Calculations on Au4Ag3In3Sn2 (#160) with r2SCAN yield a DOS within ~0.4 eV of E_F of 0.338 states/eV per atom.
With vdW-DF2, we obtain for WRu6Ti5 (#65) a DOS within ~0.4 eV of E_F of 0.834 states/eV per atom.
With HSE06, we obtain for La3Zr3Pd8 (R3) (on the lattice of La3Y3Pd8) a DOS within ~0.4 eV of E_F of 0.533 states/eV per atom.
Calculations on CrAg3 (#139) with r²SCAN+rVV10 yield a DOS within ~0.4 eV of E_F of 0.282 states/eV per atom and a maximum atom-resolved spin moment of 4.044 μB.
With PBEsol, we obtain for Fe2Pt3Pd7 (#12) a DOS within ~0.4 eV of E_F of 1.039 states/eV per atom, a spin polarization ratio near the Fermi energy of -22.73 % and a maximum atom-resolved spin moment of 3.305 μB.
Calculations on Ca3FeRuO8 (#160) with r2SCAN yield a DOS within ~0.4 eV of E_F of 0.349 states/eV per atom, a spin polarization ratio near the Fermi energy of 2.59 % and a maximum atom-resolved spin moment of 2.804 μB.
With rev-vdW-DF2, we obtain for ZrMo2S8 (#12) a DOS within ~0.4 eV of E_F of 0.316 states/eV per atom.
With HSE06, we obtain for ScTi3N4 (P63/mmc) a DOS within ~0.4 eV of E_F of 0.290 states/eV per atom.
With r2SCAN, we obtain for Re3HfS4Te4 (#160) a DOS within ~0.4 eV of E_F of 0.425 states/eV per atom.
With HSE12s, we obtain for FeIr2Zn (#166) (spins up-up-down-down) (remark: doubtful) a DOS within ~0.4 eV of E_F of 0.343 states/eV per atom and a total energy with respect to the ferromagnetically initialised state of 132.3 meV per Fe atom.
Calculations on HfZr3Pt4Pd8 (I4/mmm) with HSE06 yield a DOS within ~0.4 eV of E_F of 0.326 states/eV per atom.
Calculations on HfSnPt2S8 (#10) (+2% biaxial strain in the (001) plane, other dimensions held) with TM yield a DOS within ~0.4 eV of E_F of 0.222 states/eV per atom.
With PBEsol, we obtain for Hf3WO8 (P-4m2) a DOS within ~0.4 eV of E_F of 0.312 states/eV per atom.
With r²SCAN+rVV10, we obtain for WSb2 (#58) a DOS within ~0.4 eV of E_F of 0.687 states/eV per atom.
With r2SCAN, we obtain for ordered Hf0.5Ti0.5TaO4 (#10) (at 5 GPa) a DOS within ~0.4 eV of E_F of 0.294 states/eV per atom, a spin polarization ratio near the Fermi energy of 66.50 % and a maximum atom-resolved spin moment of 0.885 μB.
With PBEsol, we obtain for InFeIr2 (#221) a DOS within ~0.4 eV of E_F of 0.796 states/eV per atom, a spin polarization ratio near the Fermi energy of -48.13 %, a maximum atom-resolved spin moment of 3.098 μB and a total-energy difference E − E(ordered Fm-3m) of -35.72 meV per atom.